First-principles data

crystal, symmetry, case, theory, remark, result
As2SSe2, "R-3m, No. 166", +1.2% strain applied along the [11-20] axis, r2SCAN+D3(BJ), doubtful, directionally averaged hole effective mass (harmonic mean) 0.421 m0
Ca5Au4Mg, P4/mmm, -2.4% uniaxial strain along [001], SevenNet-0 (machine-learned potential), -, E(ε) − E(0) 1.180 meV per atom; uniaxial tensile stress (negative in compression) -0.622 GPa
manganese nickel silicide MnNiSi4, "P4/mmm, No. 123", -, SCAN, -, electronic DOS in a window of about ±0.2 eV centered on the Fermi energy 0.443 states/eV per atom
MnN2Se2, "P-3m1, No. 164", -, vdW-DF-cx, -, cell volume per atom 21.0 Å³ per atom